Simulation summary

[r²SCAN+rVV10] YLaSe2F2 [R-3m], (01-15) slab (remark: may be polar): surface formation energy = 0.84 J m⁻²
[r²SCAN+D4] rhombohedral graphite (carbon): shear modulus = 115 GPa, Young modulus = 278 GPa; vs measured: C (diamond, Fd-3m): shear modulus = 540 GPa (298 K, polycrystalline average), Young's modulus = 1200 GPa (natural diamond)
[r²SCAN] Na2Sr2O6 [I213]: theoretical bandgap energy = 3.74 eV
[r²SCAN+U] Mo3K5Cs2O13 [P2/c]: bulk modulus B = 21 GPa
[r²SCAN] CoSi4 [I4/mmm], Sb at infinite dilution: enthalpy of dissolution per Sb atom = 1.40 eV, dissolution energy of antimony at saturation = 1.40 eV, Sb-induced volume change per dopant atom = 11.2 Å^3, excess of the dissolution enthalpy at saturation over its element-referenced value = 0.00 eV
[r²SCAN] KMo3N4 [P-3m1]: bulk modulus B = 233 GPa
[r²SCAN] Al6MoTi [Cmmm]: atomic volume = 15.1 Å^3/atom
[r²SCAN] Al6TiLi [P4/mmm]: formation energy from the elements = -0.25 eV atom⁻¹
[r²SCAN+U+rVV10] Cu5O5N [P-1]: atomic volume = 11.4 Å^3/atom
[r²SCAN+rVV10] MgSc2Te4 [R-3m]: bulk modulus B = 34 GPa
[r²SCAN] AlPrLi2O4 [I-42m]: bulk modulus B = 129 GPa
[r²SCAN] K2ZnZrSe3S [Cm]: density = 4.05 g/cm3, energy above the lowest-energy combination of other phases = 31 meV/atom, crystal binding energy relative to isolated atoms = 3.84 eV atom⁻¹
[r²SCAN+rVV10] Y2Ca2Se5 [P-3m1]: shear modulus = 20 GPa, Young modulus = 52 GPa
[r²SCAN] Os2TbP [P21/c], no spin: density = 14.16 g/cm3, total density of states (TDOS) at E_F = 0.706 per eV per atom
[r²SCANh] vanadium(II) sulfide [P21/m]: formation energy from the elements = -1.51 eV atom⁻¹; vs measured: VS (B8, P63/mmc): formation enthalpy = -188 kJ/mol (298 K)
[r²SCANh] AgMgGe22O46 [P2/m]: atomic volume = 9.6 Å^3/atom
[r²SCAN] Sr3Ba4IClF12 [P-6], (21-30) slab: surface formation energy = 0.46 J m⁻²
[r²SCAN] IrHoSi [Pnma] (remark: 4f moments left out): net spin moment = 0.00 μB/atom
[HSE] HfCs2O3 [P63/mcm]: atomic volume = 18.7 Å^3/atom
[GGA-PBEsol] Sc3C2F [Cmcm]: formation energy from the elements = -1.35 eV atom⁻¹
[r²SCAN] Hf4PbC3Bi [P2/m]: bulk modulus B = 68 GPa
[HSE] Ti2Sc2LiN5 [P-1]: theoretical bandgap energy = 1.46 eV
[r²SCAN+rVV10] GdLiK2H6 [Fm-3m]: atomic volume = 15.6 Å^3/atom
[r²SCAN+rVV10 for the defects, against the other code's G0W0 band edges] NbRb3TeS3 [P1]: n-type Fermi-level limit below the G₀W₀ conduction band edge = 0.36 eV
[GGA-PBEsol] Al6Ti3Ge [Cmmm]: bulk modulus B = 111 GPa
[r²SCAN+rVV10] BiAsTe3 [Fdd2], neutral vacancy on the Bi sublattice: change in net magnetic moment per vacancy = 0.00 μB
[learned potential, on a structure that it relaxed and DFT didn't] HgRh2Mg2 [Cmcm], (010) slab: CO adsorption energy E_ads by machine-learned force field (MLFF-optimised geometry, not re-optimised with DFT) = -0.09 eV
[GGA-PBEsol] ZnCuNi6N2 [Pm-3m] (remark: the magnetic order is undecided): net spin moment = 0.00 μB/atom
[r²SCAN] ordered Sn0.125Si0.875 [P-43m]: formation energy from the elements = 0.08 eV atom⁻¹
[r²SCAN] Ti2Sr3O7 [P4/mmm], (110) slab: surface formation energy = 1.08 J m⁻²
[r²SCAN] Sc8CaSiS10 [P-1], He at an interstitial site: E_b of one added He atom = -0.34 eV, relaxation volume Ω_rel of an interstitial helium atom = 3.8 Å^3, total magnetic moment of the cell with one extra He atom relative to the pristine cell = 0.00 μB
[r²SCAN+rVV10] Ag2SiS3 [Cmc21]: formation energy from the elements = -0.45 eV atom⁻¹